formula & symmetry & method & remark & N(E) within ~0.2 eV of EF [states/eV per atom] & degree of spin polarisation around EF [%] & highest spin magnetic moment among all atomic sites [μ_B] \\
\hline
NiFe2Mn3 & Pmm2 & PBEsol & doubtful & 1.088 & 22.59 & 1.746 \\